Simulation summary

The (103) facet of tetragonal As2MgNi2 in I4/mmm, No. 139 was studied in r²SCAN (remark: on (103), next to Ni), where its DFT-r2SCAN reaction barrier for H2 dissociation starting from the free molecule and clean surface equals 0.79 eV, its Ea(H2* dissociation, r2SCAN) equals 0.85 eV, its r2SCAN transition-state energy for H2 dissociation equals 0.79 eV and its energy of dissociatively adsorbed H2 with adjacent fragments, using the r²SCAN functional equals 0.78 eV.